Computed values

Compound & Symmetry & Method & E$_{form}$ [eV/atom] \\
\hline
MnAuSe4 & P2/m & r²SCAN & -0.35 \\
Cs2NaP & R3m & r2SCAN+rVV10 & -0.37 \\